Simulation summary

the product complex of the gas-phase ligand exchange RuHF4 + SiH4 → RuH2F3 + SiH3F, quartet / ωB97X-D3(BJ) (ωB97X-V for some structures) / entropy at 298 K and 1 bar relative to the separated reactants: -125.6 J/(mol K)
the product complex of the gas-phase ligand exchange Mo(CH2CHCH2)Cp(CO)2 + TiCl4 → MoCpCl(CO)2 + Ti(CH2CHCH2)Cl3, singlet / ωB97X-D3(BJ) / entropy at 298 K and 1 bar relative to the separated reactants: -165.5 J/(mol K) / Mo-Cl distance (additional bond between the two reactants): 2.53 Å / Mo-Cl Mayer bond order (additional bond between the two reactants): 0.53 / total Hirshfeld charge on the first reactant's atoms: 0.31 e
the reactant complex of the gas-phase oxygen transfer TaHCp2 + N2O → TaH(O)Cp2 + N2, triplet / ωB97X-D3(BJ) / entropy at 298 K and 1 bar relative to the separated reactants: -146.4 J/(mol K) / Ta-N distance (additional bond between the two reactants): 2.08 Å / Ta-N Mayer bond order (additional bond between the two reactants): 0.81 / total Hirshfeld charge on the first reactant's atoms: 0.40 e / net spin population on the first reactant's atoms: 0.95
gas-phase adduct of ScBr3 with H2O2 preceding protonolysis to Sc(OOH)Br2 and HBr, spin-zero state / ωB97X-D3(BJ) / entropy at 298 K and 1 bar relative to the separated reactants: -146.1 J/(mol K) / total Hirshfeld charge on the first reactant's atoms: -0.21 e